DFT results

crystal; symmetry; system; method; [0001] lateral strain at a longitudinal tensile strain of 15% [%]; [0001] lateral strain at a longitudinal tensile strain of 17.5% [%]
titanium boride TiB2; #191; AlB2-type, uniaxial tension along [2-1-10], other stress components relaxed; r2SCAN; -2.3; -2.5